compound & system & theory & result \\
\hline
gaseous IrOI2⁻ & triplet, anion of: diiodooxoiridium & ωB97X-D3(BJ) & distance between the iridium and oxygen atoms 1.714 Å; centre-to-ligand Ir–I distance 2.589 Å; angle I-Ir-I 150 deg; I–Ir–O interatomic angle 105 deg \\
gaseous Ir(thd)(CO)2 & name: dicarbonyl(2,2,6,6-tetramethyl-3,5-heptanedionato)iridium & ωB97X-D3(BJ) & centre-to-ligand Ir–O distance 2.034 Å; centre-to-ligand Ir–C distance 1.847 Å; angle C-Ir-C 90 deg; smallest angle subtended at iridium by its carbon and oxygen neighbours 91 deg; largest C–Ir–O bond angle 179 deg; angle O-Ir-O 88 deg \\